Computed values

[r²SCAN on HSE06 geometries] BN (space group F-43m), Ni on B's site, charge -1, spin 1, about Cs symmetry: total spin-up minus spin-down population of the B atoms = 0.04 electrons, total spin-up minus spin-down population of the N atoms = 0.53 electrons, total spin-up minus spin-down population of the Ni atoms = 1.43 electrons